Calculated properties

[LAK ΔSCF on r2SCAN geometries] amorphous Ga-Zn oxide (Ga:Zn = 5:1), defect-free, quenched sample 3 (remark: such values missed their lab check; a learned potential made the glass): shift in mean XPS binding energy difference (O 1s − Ga 2p), referenced to crystalline β-phase Ga₂O₃ = -0.09 eV, shift in the average binding-energy separation (O 1s minus Zn 2p) with respect to crystalline ZnO = -0.05 eV
[r2SCAN ΔSCF] amorphous oxide of In and Ga in the atomic ratio 1:2, no defects (remark: such values missed their lab check; a learned potential made the glass): mean O 1s minus Ga 2p BE difference, change relative to crystalline β-Ga₂O₃ (average of 8 quenched samples) = -0.24 eV, minimum over 8 quenched samples of the shift in mean BE(O 1s) − BE(Ga 2p) from crystalline β-Ga₂O₃ = -0.31 eV, Δ⟨BE(O 1s) − BE(Ga 2p)⟩ vs crystalline β-Ga₂O₃, max over 8 quenched samples = -0.13 eV, 1σ dispersion over 8 quenched configurations of the change in the site-averaged BE difference, O 1s minus Ga 2p = 0.08 eV, average over 8 quenched samples of the change in the mean O 1s less In 3d binding-energy difference relative to crystalline In₂O₃ = 0.20 eV, lowest shift among 8 quenched samples in the mean O 1s minus In 3d binding-energy difference, referenced to crystalline In₂O₃ = 0.08 eV
[r2SCAN ΔSCF] amorphous In-Ga-Zn oxide (In:Ga:Zn = 1:1:4), defect-free (remark: such values missed their lab check; a learned potential made the glass): mean O 1s minus Ga 2p BE difference, change relative to crystalline β-Ga₂O₃ (average of 6 quenched samples) = -0.22 eV, minimum over 6 quenched samples of the shift in mean BE(O 1s) − BE(Ga 2p) from crystalline β-Ga₂O₃ = -0.42 eV, Δ⟨BE(O 1s) − BE(Ga 2p)⟩ vs crystalline β-Ga₂O₃, max over 6 quenched samples = -0.14 eV, 1σ dispersion over 6 quenched configurations of the change in the site-averaged BE difference, O 1s minus Ga 2p = 0.11 eV, average over 6 quenched samples of the change in the mean O 1s less In 3d binding-energy difference relative to crystalline In₂O₃ = 0.14 eV, lowest shift among 6 quenched samples in the mean O 1s minus In 3d binding-energy difference, referenced to crystalline In₂O₃ = 0.05 eV